formula, system, method, remark, charge state of lowest formation energy over the whole Si band gap [e]
B on Si's site near the interface of SiO2 on Si(001) (model 3), distance from interface 1 into the Si: 7.7 Å, r²SCAN, one site in one model; shallow levels aren't counted, -1
Fe interstitial near the Si4O5N2–Si(001) interface, "0.2 Å into the Si from interface 2, bonded to 1 N + 4 Si at charge +2, bonded to 1 N + 5 Si at charge -1", HSE06, one site in one model; shallow levels aren't counted, 1